When S on O's site next to Zr on Si's site in α-quartz SiO2 (P3221) (net spin 0 μB at charge +2 and 1 μB at charge +1, in a metastable form at charge +2) is calculated with HSE06 (remark: it has rearranged away from the named sites), the mass-weighted displacement ΔQ between the charge states (+2/+1) is 7.41 amu^½ Å and the largest displacement of an atom between the charge states (+2/+1) is 0.69 Å.

We ran HSE06 on aluminum-site manganese (MnAl) in w-AlN (spin magnetic moments of 2 and 3 μB in charge states +2 and +1, respectively) and found that its mass-weighted displacement ΔQ between the charge states (+2/+1) is 1.10 amu^½ Å and its largest displacement of an atom between the charge states (+2/+1) is 0.14 Å.

When silicon-site aluminum (AlSi) in O₄SiZr (I4₁/amd) (spin magnetic moments of 2 and 1 μB in charge states +1 and 0, respectively) is calculated with HISS (remark: the same atoms are lower as another defect), the mass-weighted displacement ΔQ between the charge states (+1/0) is 2.56 amu^½ Å and the largest displacement of an atom between the charge states (+1/0) is 0.20 Å.

When titanium-site tungsten (WTi) in rutile O₂Ti (spin magnetic moments of 1 and 2 μB in charge states +1 and 0, respectively) is calculated with DD-r2SCAN (remark: depends on the cell's size), the mass-weighted displacement ΔQ between the charge states (+1/0) is 1.57 amu^½ Å and the largest displacement of an atom between the charge states (+1/0) is 0.09 Å.

We ran HSE06 on zinc substituting for aluminum near the interface of amorphous Al₂O₃ on amorphous InGaZn₄O₇ (distance to interface 2 = 5.1 Å, in a-Al₂O₃, O coordination number 5) (remark: one site in one model; a metastable level; includes a wider rearrangement of the stack; involves a charge at which the stack's own anions bond to each other; not converged with the cell's size; this method missed its lab check; includes rebonding) and found that its mass-weighted displacement ΔQ between the charge states (+1/0) is 11.4 amu^½ Å.

We ran r2SCAN on a sulfur–platinum defect pair (SSi–PtSi) in diamond cubic Si (spin magnetic moments of 0 and 1 μB in charge states +2 and +1, respectively) and found that its mass-weighted displacement ΔQ between the charge states (+2/+1) is 1.31 amu^½ Å and its largest displacement of an atom between the charge states (+2/+1) is 0.09 Å.

We ran DD-r2SCAN on the oxygen self-interstitial (Oᵢ) in HfO₄Zr (Pc) (N↑ − N↓ equivalent to 0 μB at q = +2 and 1 μB at q = +1, higher-lying local minimum at q = +2) (remark: one charge is never the lowest (negative U)) and found that its mass-weighted displacement ΔQ between the charge states (+2/+1) is 5.45 amu^½ Å and its largest displacement of an atom between the charge states (+2/+1) is 0.67 Å.

We ran HSE06 on gallium-site nickel (NiGa) in zinc-blende GaP (spin magnetic moments of 3 and 2 μB in charge states 0 and -1, respectively) and found that its mass-weighted displacement ΔQ between the charge states (0/-1) is 1.84 amu^½ Å and its largest displacement of an atom between the charge states (0/-1) is 0.15 Å.

We ran r2SCAN on a vacancy–carbon defect pair (VSi–CSi) in 4H-CSi (first defect on the hexagonal (h) and second on the cubic (k) Si site, net magnetic moment 3 μB when the charge is -1 and 2 μB when it is -2) (remark: the spin is unsure) and found that its mass-weighted displacement ΔQ between the charge states (-1/-2) is 0.62 amu^½ Å and its largest displacement of an atom between the charge states (-1/-2) is 0.05 Å.

We ran HSE06 on lanthanum-site tin (SnLa) in hexagonal La₂O₃ (N↑ − N↓ equivalent to 0 μB at q = +1 and 1 μB at q = 0, higher-lying local minimum at q = 0) (remark: one charge is never the lowest (negative U)) and found that its mass-weighted displacement ΔQ between the charge states (+1/0) is 7.68 amu^½ Å and its largest displacement of an atom between the charge states (+1/0) is 0.72 Å.

When the oxygen self-interstitial (Oᵢ) in monoclinic O₂Zr (P2₁/c) (spin magnetic moments of 0 and 1 μB in charge states 0 and -1, respectively) is calculated with HISS (remark: one charge is never the lowest (negative U)), the mass-weighted displacement ΔQ between the charge states (0/-1) is 5.76 amu^½ Å and the largest displacement of an atom between the charge states (0/-1) is 1.03 Å.

When indium-site rhenium (ReIn) in bixbyite In₂O₃ (indium site having 6 oxygen neighbours, mean distance 2.18 Å, excess of spin-up over spin-down worth 2 μB at charge +2 and 3 μB at charge +1, charge +2 relaxed to a metastable form) is calculated with HSE06, the mass-weighted displacement ΔQ between the charge states (+2/+1) is 1.67 amu^½ Å and the largest displacement of an atom between the charge states (+2/+1) is 0.13 Å.

We ran HSE06 on an O vacancy near the o-HfO₂(100)/a-Al₂O₃ interface (a-Al₂O₃ side, 0.1 Å from interface 2, local coordination 2 Al + 2 Hf) (remark: one site in one model; a lower structure may be missing; this method missed its lab check; includes rebonding) and found that its mass-weighted displacement ΔQ between the charge states (+2/0) is 8.3 amu^½ Å.

We ran HSE06 on Cr on Si's site in Si2N2O (Cmc21) (net spin 2 μB at charge 0 and 3 μB at charge -1) and found that its mass-weighted displacement ΔQ between the charge states (0/-1) is 2.00 amu^½ Å and its largest displacement of an atom between the charge states (0/-1) is 0.32 Å.

When a sulfur–manganese defect pair (SN–MnGa) in wurtzite GaN (spin magnetic moments of 3 and 4 μB in charge states +2 and +1, respectively) is calculated with r2SCAN (remark: the pair isn't bound at some charges), the mass-weighted displacement ΔQ between the charge states (+2/+1) is 1.49 amu^½ Å and the largest displacement of an atom between the charge states (+2/+1) is 0.14 Å.

When a hydrogen–vacancy defect pair (Hᵢ–v_Si) in zinc-blende GeSi (atomically ordered alloy, net magnetization 2 μB/cell (q = -1), 1 μB/cell (q = -2)) is calculated with HSE06 (remark: the spin is unsure), the mass-weighted displacement ΔQ between the charge states (-1/-2) is 2.62 amu^½ Å and the largest displacement of an atom between the charge states (-1/-2) is 0.14 Å.